{"formula": "dimagnesium iron hexahydride", "sg": "Fm-3m", "case": "neutral vacancy on the Fe sublattice (VFe), 36-atom supercell", "xc": "PBEsol0", "remark": "doubtful: the k-mesh, or the interpolation on it, may be too coarse", "total magnetic moment per cell [μB]": 0.500, "maximum local spin moment [μB]": 0.034}
{"formula": "Hf3Co2Cu", "sg": "P4/mmm", "xc": "r²SCAN", "cell parameter a [angstrom]": 3.158, "unit-cell edge length c [angstrom]": 9.483}
{"formula": "Mg4CuGa", "sg": "C2/c", "case": "neutral native Mg interstitial (Mg_{i}), 24-atom supercell", "xc": "GAM", "DOS near E_F (about ±0.4 eV) [states/eV per atom]": 0.353}
{"formula": "RbKLiAs", "sg": "P21/m", "xc": "WC", "remark": "doubtful: it includes the strain energy of another functional's geometry", "formation enthalpy [eV/atom]": -0.44}